Calculated properties

Ni$_{5}$Al$_{3}$ (space group Cmmm) / r²SCAN / maximum first-shell bond length around nickel: 2.950 Å
HgRh2O4 (space group Fd-3m) / HSE06 / theoretical direct band gap: 2.393 eV
ordered PbS$_{0.2}$Se$_{0.6}$Te$_{0.2}$ (space group R3m) / r²SCAN (remark: doubtful) / CBM effective mass: 0.15 m_0
LuScCu$_{2}$O$_{2}$Se$_{2}$ (space group P4mm) / PBEsol (remark: doubtful) / harmonic average of the effective mass of holes over crystal directions: 0.475 m_0
CsRb2AsF6 (space group R3) / HSE06 (remark: without LO-TO splitting) / top zone-centre optical mode: 504 cm⁻¹
LaRuCoAs2 (space group I-4m2), on the lattice of SrRuCoAs2 / r²SCAN / room-temperature resistivity: 39.6 uOhm cm
magnesium germanium nitride (MgGeN$_{2}$) (space group R-3m), +0.5% uniaxial strain parallel to [11-20] / PBEsol (remark: without LO-TO splitting) / top zone-centre optical mode: 669 cm⁻¹
MnHfF$_{6}$ (space group R-3) / r²SCAN (remark: without LO-TO splitting) / top zone-centre optical mode: 652 cm⁻¹
Mg5Pd (space group P-62m) / r²SCAN (remark: without LO-TO splitting) / top zone-centre optical mode: 312 cm⁻¹
Heusler MnPd$_{2}$In / HSE06 / theoretical bandgap energy: 0.00 eV
In4N2PAs (space group I-4), +3% biaxial strain in the (001) plane / r²SCAN / lowest zone-center optical phonon frequency (negative if imaginary): 75.63 cm⁻¹
NaAg$_{4}$Br$_{5}$ (space group I4/mmm), -0.8% isotropic strain within the (001) plane / r²SCAN (remark: without LO-TO splitting) / top zone-centre optical mode: 177 cm⁻¹
VPt$_{2}$Ga (space group Fm-3m), lattice fixed to that of VNi$_{2}$Ga / LDA / net magnetic moment μ: 0.00 μB/atom
Si$_{5}$C (space group Imm2), under an applied pressure of 6 GPa / PBEsol / DOS within ~0.2 eV of E$_{F}$: 0.098 states/eV per atom / Drude plasma energy ħω_p averaged over directions: 2.124 eV / orientationally averaged ρλ figure of merit: 58.50 10⁻¹⁶ Ω m²
wurtzite cadmium selenide (space group P6$_{3}$mc), ε = +2% along [1-100], all other strain components zero / BEEF-vdW / strain energy: 1.727 meV atom⁻¹ / stress along the uniaxial loading direction (positive for tension): 1.176 GPa
MoNiAl (space group Imma) / PBEsol / mean atomic volume: 12.8 Å^3/atom